First-principles data

Ca3In2Ge4 (calcium indium germanide) [C2/m] was studied in WC, where its enthalpy of formation equals -0.5 eV atom⁻¹.
Within DFT-LDA, B33 CuZr (remark: doubtful: it includes the strain energy of another functional's geometry) is found to have an enthalpy of formation of -0.2 eV atom⁻¹.
CsRbO2 (cesium rubidium oxide) [C2] (C2 ordering, 62% unlike pairs) was studied in SevenNet-l3i5 (machine-learned potential), where its enthalpy of formation equals -1.0 eV atom⁻¹.
Ba2PbMoO6 (barium lead molybdenum oxide) [C2/m] was studied in DFT-LDA (remark: doubtful: it includes the strain energy of another functional's geometry), where its enthalpy of formation equals -2.5 eV atom⁻¹.
Within DFT (PBEsol), SiIn [I-4m2] is found to have an enthalpy of formation of 0.3 eV atom⁻¹.
Within HSE06 hybrid DFT, Pt6NiBi intermetallic [P4/mmm] (remark: doubtful) is found to have an enthalpy of formation of -0.2 eV atom⁻¹.
Within r2SCAN meta-GGA, ScIrCo2 intermetallic [P4/mmm] (remark: doubtful: a missing or small moment may come from starting with too little spin, or none) is found to have an enthalpy of formation of -0.1 eV atom⁻¹.
BeHg3TeSe3 [Cm] was studied in DFT (PBEsol), where its enthalpy of formation equals -0.2 eV atom⁻¹.
Within HSE06 hybrid DFT, HgP2 (mercury phosphide) [R3m] (remark: doubtful: it includes the strain energy of another functional's geometry) is found to have an enthalpy of formation of 0.0 eV atom⁻¹.
Au5Zn4Al intermetallic [P4/mmm] was studied in SCAN+rVV10 (remark: doubtful: it includes the strain energy of another functional's geometry), where its enthalpy of formation equals -0.3 eV atom⁻¹.
Within DFT (PBEsol), Cu3CoPt2Ni2 intermetallic [Pmmm] is found to have an enthalpy of formation of 0.0 eV atom⁻¹.
Within optPBE-vdW, TiAl5TaMn2 intermetallic [Cm] (remark: doubtful: it includes the strain energy of another functional's geometry) is found to have an enthalpy of formation of -0.2 eV atom⁻¹.
Within r2SCAN+rVV10, In2CoAu3Sn3 intermetallic [P3m1] (remark: not the ground state) is found to have an enthalpy of formation of 0.0 eV atom⁻¹.
Within MACE-MPA-0 (machine-learned potential), PbZn3S3Te [R3m] is found to have an enthalpy of formation of -0.6 eV atom⁻¹.
Sn4SeS3Te4 [Cm] was studied in r2SCAN+D3(BJ), where its enthalpy of formation equals -0.3 eV atom⁻¹.
Ni5CuIn9 intermetallic [P31m] was studied in r2SCAN+rVV10, where its enthalpy of formation equals -0.2 eV atom⁻¹.
Within r2SCAN meta-GGA, AgNi3In intermetallic [P-1] (remark: doubtful: it includes the strain energy of another functional's geometry) is found to have an enthalpy of formation of 0.1 eV atom⁻¹.
Within DFT-LDA, mu-Ta6Ni7 (remark: doubtful: it includes the strain energy of another functional's geometry) is found to have an enthalpy of formation of -0.3 eV atom⁻¹.
Within vdW-DF-C09, HfPt2S3Se3 [P3m1] is found to have an enthalpy of formation of -0.8 eV atom⁻¹.
Within WC, SrCuF6 (strontium copper fluoride) [R-3m] (remark: doubtful: it includes the strain energy of another functional's geometry) is found to have an enthalpy of formation of -2.2 eV atom⁻¹.
Within DFT-LDA, CdZnGeO4 [P2/m] (remark: doubtful: it includes the strain energy of another functional's geometry) is found to have an enthalpy of formation of -1.7 eV atom⁻¹.
Within SevenNet-0 (machine-learned potential), HfIrNi intermetallic [Cmcm] is found to have an enthalpy of formation of -0.7 eV atom⁻¹.
Within r2SCAN meta-GGA, CoAu3In3Sn intermetallic [Pmm2] (magnetic ordering: ferromagnetic) (remark: doubtful: it includes the strain energy of another functional's geometry) is found to have an enthalpy of formation of -0.1 eV atom⁻¹.
Zr2GeBiTe2 [P-4m2] was studied in vdW-DF2, where its enthalpy of formation equals -0.4 eV atom⁻¹.
TlBiTe [Pnma] was studied in PET-OMat-S (machine-learned potential), where its enthalpy of formation equals -0.1 eV atom⁻¹.
Within DFT (PBEsol), Ba2Ca2AsBiS [I4mm] is found to have an enthalpy of formation of -1.3 eV atom⁻¹.
MgGaBSe2STe [P1] was studied in PET-MAD-S 1.6 (machine-learned potential), where its enthalpy of formation equals -0.7 eV atom⁻¹.
Within r2SCAN meta-GGA, Hf3Ni4Ge4 (hafnium nickel germanide) [Immm] is found to have an enthalpy of formation of -0.7 eV atom⁻¹.
MgLa2TiO6 [R-3] was studied in r2SCAN meta-GGA, where its enthalpy of formation equals -3.6 eV atom⁻¹.
Ba2Mo3O8 [C2/m] was studied in r2SCAN meta-GGA, where its enthalpy of formation equals -2.4 eV atom⁻¹.
Mn2NiAu3 intermetallic [Cmmm] was studied in PET-OMat-S (machine-learned potential), where its enthalpy of formation equals -0.1 eV atom⁻¹.
Within SOGGA, SrVB4 (strontium vanadium boride) [P6/mmm] is found to have an enthalpy of formation of -0.4 eV atom⁻¹.